{"compound": "Al3Sc", "space_group": "No. 221", "system": "K_{Sc} center", "method": "r2SCAN", "K Bader charge [e]": 0.44, "local magnetic moment on K [Bohr magnetons]": 0, "relaxation volume [Å3]": 13.8, "d_min(K-Al) [Å]": 2.95}
{"compound": "an extra K atom in amorphous Y2Si2O7", "system": "charge +1, mean over cells", "method": "r2SCAN", "remark": "a learned potential made the glass", "atoms-in-molecules charge of K at the migration TS [e]": 0.81, "total magnetisation at the diffusion saddle point [Bohr magnetons]": 0.0, "shortest interatomic distance to K at the migration transition state [Å]": 2.33, "glass strain energy at the top of the migration barrier [eV]": 2.58}